Within harmonic transition-state theory on r²SCAN+rVV10//rev-vdW-DF2, CH3OH(ads) → CH2OH(ads) + H(ads) on NiAl(110) with mixed Al/Ni termination (remark: the same calculation in rev-vdW-DF2 missed its lab check on barriers) is found to have a log10 of the forward rate constant in s⁻¹ (200 °C) of -0.9, a log10 of the forward rate constant in s⁻¹ (300 °C) of 1.3, a log10 of the forward rate constant in s⁻¹ (400 °C) of 2.8, a log10 of the backward rate constant in s⁻¹ (300 °C, per site at unit coverages) of 4.5 and a log10 of the reaction probability per collision from the gas (300 °C) of -7.9. SiIOC(CH3)(CHC(CH3)(O))(ads) → acac(ads) + SiI(ads) on CoSi(100) (Co/Si-terminated) (acac: acetylacetonate) was studied in harmonic transition-state theory on optB88-vdW//rev-vdW-DF2 (remark: the same calculation in rev-vdW-DF2 missed its lab check on barriers; close to its periodic image, so may depend on the cell's size; the saddle has no imaginary mode on a rigid slab; the barrier may be too low, as DFT didn't follow the whole path), where its log10 of the forward rate constant in s⁻¹ (200 °C) equals 3.2, its log10 of the forward rate constant in s⁻¹ (300 °C) equals 4.9 and its log10 of the forward rate constant in s⁻¹ (400 °C) equals 6.1. cleavage of hydrogen from surface-bound CH3NH, with CH2NH and H both staying adsorbed, on C54-TiSi2(111) terminated by silicon was studied in harmonic transition-state theory on rev-vdW-DF2 (remark: this method missed its lab check on barriers), where its log10 of the forward rate constant in s⁻¹ (200 °C) equals 0.6, its log10 of the forward rate constant in s⁻¹ (300 °C) equals 2.7, its log10 of the forward rate constant in s⁻¹ (400 °C) equals 4.2 and its log10 of the backward rate constant in s⁻¹ (300 °C, per site at unit coverages) equals 4.8. Si3H8* → SiH3SiHSiH3* + H* on Si-precovered Ni/Si-terminated NiSi(111) (2.6 Si/nm²) (surface cell area 1.16 nm²) was studied in harmonic transition-state theory on RPBE//rev-vdW-DF2 (remark: the reactant is unbound in this method, so this means little), where its log10 of the forward rate constant in s⁻¹ (200 °C) equals 5.9, its log10 of the forward rate constant in s⁻¹ (300 °C) equals 6.9 and its log10 of the forward rate constant in s⁻¹ (400 °C) equals 7.6.